DFT results

Ca4 K2 O16 Si4 U1 (P-1, triclinic)
functional: DFT (r2SCAN)
elastic constant (C24): 11.8 GPa
elastic constant (C25): 6.6 GPa
elastic constant (C26): 5.3 GPa
elastic constant (C34): 1.3 GPa
elastic constant (C35): -4.2 GPa
elastic constant (C36): 7.6 GPa

Cd3ZnO4 (Pmn21)
functional: DFT (r2SCAN)
elastic constant (C44): 21.8 GPa
elastic constant (C55): 22.1 GPa
elastic constant (C66): 19.2 GPa

As2 Sc5 Te2 (Cmce, orthorhombic)
functional: DFT (r2SCAN)
elastic constant (C11): 135 GPa
elastic constant (C12): 41.9 GPa
elastic constant (C13): 42.0 GPa
elastic constant (C22): 134 GPa
elastic constant (C23): 32.5 GPa
elastic constant (C33): 135 GPa

Al3 Mg8 (P-1, triclinic)
functional: DFT (r2SCAN)
elastic constant (C11): 79.2 GPa
elastic constant (C12): 34.7 GPa
elastic constant (C13): 29.0 GPa
elastic constant (C22): 72.0 GPa
elastic constant (C23): 32.0 GPa
elastic constant (C33): 78.6 GPa

F8 In2 Mn1 (C2/m, monoclinic)
functional: r2SCAN+U
elastic constant (C46): 8.4 GPa

Ir2 La1 Mg3 Pd1 Y2 (Amm2, orthorhombic)
functional: DFT (r2SCAN)
elastic constant (C11): 119 GPa
elastic constant (C12): 70.5 GPa
elastic constant (C13): 75.6 GPa
elastic constant (C22): 124 GPa
elastic constant (C23): 62.2 GPa
elastic constant (C33): 116 GPa

Au2 Ga4 La3 (C2/m, monoclinic)
functional: DFT (r2SCAN)
elastic constant (C46): -6.3 GPa

Bi3 Sc5 (Pnma, orthorhombic)
functional: DFT (r2SCAN)
elastic constant (C11): 115 GPa
elastic constant (C12): 44.5 GPa
elastic constant (C13): 42.5 GPa
elastic constant (C22): 123 GPa
elastic constant (C23): 45.9 GPa
elastic constant (C33): 114 GPa

Cu2 Pt5 Zr1 (I4/mmm, tetragonal)
functional: DFT (r2SCAN)
elastic constant (C11): 322 GPa
elastic constant (C12): 157 GPa
elastic constant (C13): 200 GPa
elastic constant (C33): 258 GPa
elastic constant (C44): 117 GPa
elastic constant (C66): 98.4 GPa

Ti9Ga2Al (P4/mmm)
functional: DFT (r2SCAN)
elastic constant (C11): 161 GPa
elastic constant (C12): 77.7 GPa
elastic constant (C13): 89.3 GPa
elastic constant (C33): 173 GPa
elastic constant (C44): 94.5 GPa
elastic constant (C66): 96.8 GPa

Sc5GeSe5 (C2/m)
functional: DFT (r2SCAN)
elastic constant (C11): 139 GPa
elastic constant (C12): 27.9 GPa
elastic constant (C13): 40.4 GPa
elastic constant (C22): 181 GPa
elastic constant (C23): 28.2 GPa
elastic constant (C33): 146 GPa

C14H12CdN8S2 (C2/c, monoclinic)
functional: r2SCAN+rVV10
elastic constant (C11): 20.4 GPa
elastic constant (C12): 15.1 GPa
elastic constant (C13): 13.1 GPa
elastic constant (C22): 20.9 GPa
elastic constant (C23): 15.4 GPa
elastic constant (C33): 22.6 GPa